Calculated properties

## α-quartz SiO2 (space group P3221), Mg on Si's site next to N on O's site, charge 0, spin 1/2, about C1 symmetry, nucleus: O with 2 Si at 1.60 to 1.62 Å, 2.76 Å from the atom with the most spin
HSE results
net p spin on the atom (in its PAW sphere): 0.010 electrons

## ZnO, manganese on the zinc site (Mn_Zn), charge +1, spin 2, about Cs symmetry, nucleus: O with 1 Mn at 1.90 Å and 3 Zn at 2.02 to 2.07 Å, 1.9 Å from the atom with the most spin
HSE results
net p spin on the atom (in its PAW sphere): 0.013 electrons

## baddeleyite-type HfO2, complex of an oxygen monovacancy and lanthanum on the hafnium site (V_O–La_Hf), charge +2, spin 1/2, on the O site with 3 Hf at a mean 2.08 Å, about C1 symmetry, nucleus: O with 2 Hf at 1.98 to 2.17 Å and 1 La at 2.40 Å, 2.39 Å from the atom with the most spin
HSE results
net p spin on the atom (in its PAW sphere): 0.206 electrons

## InGaZnO4 (space group P2/m, No. 10), phosphorus on the oxygen site (P_O), Ga and Zn ordered in rows, charge 0, spin 1/2, on the O site with 2 Ga and 2 Zn at a mean 2.03 Å, about Cs symmetry, nucleus: O with 1 Ga at 1.90 Å and 3 In at 2.18 to 2.24 Å, 3.09 Å from the atom with the most spin, mean of 2 alike
HSE results
remark: this charge is never the stable one
net p spin on the atom (in its PAW sphere): 0.017 electrons

## sapphire (Al2O3), complex of an interstitial hydrogen atom and an aluminum monovacancy (H_i–V_Al), charge 0, spin 1, about C1 symmetry, nucleus: O with 3 Al at 1.87 to 1.96 Å, 2.98 Å from the atom with the most spin
HSE results
remark: the ground state is unsure
net p spin on the atom (in its PAW sphere): 0.636 electrons

## β-Si3N4 (space group P63/m, No. 176), complex of a nitrogen monovacancy and germanium on the silicon site (V_N–Ge_Si), charge -2, spin 1/2, on the N site with 3 Si at a mean 1.74 Å, about Cs symmetry, nucleus: N with 2 Si at 1.66 to 1.67 Å and 1 Ge at 2.15 Å, 2.15 Å from the atom with the most spin, mean of 2 alike
HSE results
net p spin on the atom (in its PAW sphere): 0.051 electrons

## beta-Ga2O3 (space group C2/m), Mg on Ga's site, charge 0, spin 1/2, on the Ga site with 6 O at a mean 2.00 Å, about C1 symmetry, nucleus: O with 3 Ga at 1.84 to 1.96 Å, 3.05 Å from the atom with the most spin
HSE results
net p spin on the atom (in its PAW sphere): 0.019 electrons

## monoclinic ZrO2 (space group P21/c), Fe on Zr's site, charge +2, spin 3, about C1 symmetry, nucleus: O with 1 Fe at 1.94 Å and 3 Zr at 2.26 to 2.73 Å, 1.94 Å from the atom with the most spin
HSE results
net p spin on the atom (in its PAW sphere): 0.122 electrons

## HfZrO4 (space group Pc), vacancy of Zr, polar orthorhombic phase, Hf and Zr in alternate (001) planes, charge -3, spin 1/2, about C1 symmetry, nucleus: O with 2 Hf at 2.16 to 2.28 Å, 2 Zr at 2.17 to 2.28 Å and 1 O at 2.20 Å, 2.2 Å from the atom with the most spin
HSE results
remark: this charge is never the stable one
net p spin on the atom (in its PAW sphere): 0.148 electrons

## GaN, complex of a gallium monovacancy and oxygen on the nitrogen site (V_Ga–O_N), charge +1, spin 3/2, about Cs symmetry, nucleus: N with 3 Ga at 1.93 to 1.94 Å, with the most spin, mean of 3 alike
HSE results
remark: a state with opposed spins is lower; the ground state is unsure
net p spin on the atom (in its PAW sphere): 0.550 electrons

## anatase (TiO2), copper on the titanium site (Cu_Ti), charge +2, spin 5/2, about Cs symmetry, nucleus: O with 1 Cu at 2.01 Å and 2 Ti at 2.08 to 2.16 Å, 2.01 Å from the atom with the most spin, mean of 2 alike
HSE results
remark: a lower, rearranged state exists
net p spin on the atom (in its PAW sphere): 0.839 electrons

## zircon-type HfSiO4, complex of a silicon monovacancy and an oxygen monovacancy (V_Si–V_O), charge -3, spin 1/2, about Cs symmetry, nucleus: O with 1 Si at 1.60 Å and 2 Hf at 2.11 to 2.25 Å, 5.74 Å from the atom with the most spin
HSE results
net p spin on the atom (in its PAW sphere): 0.004 electrons

## cubic Y2O3, fluorine on the oxygen site (F_O), charge 0, spin 1/2, about C1 symmetry, nucleus: O with 4 Y at 2.22 to 2.29 Å, 2.22 Å from the atom with the most spin
HSE results
remark: this charge is never the stable one
net p spin on the atom (in its PAW sphere): 0.010 electrons